Computed values

Calculations on CaFe2Al3 (space group P6/mmm) (elements: metals) with r2SCAN yield an E_form of the lowest-energy stoichiometric antisite pair of 0.97 eV.